{"formula": "Bi2SiN2O2", "sg": "P-3m1", "xc": "RPA@r2SCAN", "formation energy per atom [eV atom⁻¹]": -0.27}
{"formula": "YLaO3", "sg": "R-3", "case": "biaxial ε_∥ = -1.5%, (11-20) plane", "xc": "DD-PBE0", "calculated E_g [eV]": 6.17}
{"formula": "Al2PtCo3Ru2", "sg": "Pmmm", "xc": "MACE-MPA-0 (machine-learned potential)", "formation energy per atom [eV atom⁻¹]": -0.24}
{"formula": "Na2SiMoN4", "sg": "I-4", "xc": "mBJ+SOC", "calculated E_g [eV]": 2.84}